DFT results

- NdGd3Ge4O14 [R-3m]: r2SCAN bulk modulus K 208 GPa
- MgMo5O8 [No. 14]: HSE06 theoretical smallest direct gap 0.69 eV
- (110)-oriented Dy6ZnTiO12 surface [No. 8]: r2SCAN (remark: may be polar) E_surf 1.4 J/m2
- (10-12)-oriented ZrTa3NbN6 surface [No. 182]: r2SCAN E_surf 2.2 J/m2
- Ti2Nb3Co4CuGe5 [No. 62]: r2SCAN shear modulus 92 GPa, modulus of elasticity 235 GPa
- Hf3ZrO8 [No. 2]: r2SCAN density ρ 9.40 g/cm3, decomposition energy (negative if stable) 15 meV per atom, atomization energy per atom 7.73 eV/atom
- (411)-oriented brownmillerite Sr2Fe2O5 surface [No. 46]: r2SCAN (remark: may be polar) E_surf 1.1 J/m2
- (101)-oriented CsTlBa2V2O8 surface [No. 4]: r2SCAN E_surf 0.5 J/m2